DFT results

formula, theory, remark, result
film of orthorhombic BaCu2S2(001) on trigonal SrMg2Sb2(0001), r2SCAN+rVV10, -, work of interfacial separation 1.27 J/m²; shortest interatomic distance across the interface 2.46 Å; interfacial dipole shift 1.05 eV
film of cubic Ge(111) on rhombohedral Al2O3(0001), r2SCAN+rVV10, -, work of interfacial separation 0.788 J/m²; shortest interatomic distance across the interface 1.99 Å; interfacial dipole shift 1.17 eV
"film of body-centered cubic Li(110) on tetragonal Ni3P(100), fit 2", r2SCAN+rVV10, -, work of interfacial separation 2.46 J/m²; shortest interatomic distance across the interface 2.37 Å; V_CPD -1.48 eV
film of cubic CoSi(110) on monoclinic As2Se3(010), r2SCAN+rVV10, this method failed a lab check: work of separation, work of interfacial separation 0.821 J/m²
film of trigonal TiSe2(0001) on fcc Cu(100), r2SCAN+rVV10, -, work of interfacial separation 1.36 J/m²; shortest interatomic distance across the interface 2.40 Å; V_CPD 0.858 eV
"film of MAX-phase V2GaC(0001) on B2 TmTl(110), fit 3", r2SCAN+rVV10, -, work of interfacial separation 3.24 J/m²; shortest interatomic distance across the interface 2.76 Å; V_CPD 1.01 eV
"film of cubic SrS(100) on cubic BaSnO3(110), fit 4", r2SCAN+rVV10, -, work of interfacial separation 0.787 J/m²; shortest interatomic distance across the interface 2.37 Å; interfacial dipole shift -0.327 eV
P-3m1 TiSe2(0001) on P63/mmc Ti(0001), r2SCAN+rVV10, -, work of interfacial separation 2.55 J/m²; shortest interatomic distance across the interface 2.48 Å; V_CPD 0.802 eV
"P63/mmc Re(10-11) on Fm-3m Cu(111), fit 2", r2SCAN+rVV10, -, work of interfacial separation 4.43 J/m²; shortest interatomic distance across the interface 2.46 Å; V_CPD 0.222 eV
"film of orthorhombic Y3TaO7(010) on orthorhombic LiC(011), fit 2", r2SCAN+rVV10, -, work of interfacial separation 1.13 J/m²; shortest interatomic distance across the interface 1.83 Å; interfacial dipole shift 0.877 eV
film of hexagonal Mg(0001) on hexagonal NbB2(10-11), r2SCAN+rVV10, -, work of interfacial separation 2.00 J/m²; shortest interatomic distance across the interface 2.33 Å; V_CPD -0.542 eV
film of cubic CaSe(100) on Nowotny–Juza LiZnP(110), r2SCAN+rVV10, -, work of interfacial separation 0.393 J/m²; shortest interatomic distance across the interface 2.63 Å; interfacial dipole shift -0.261 eV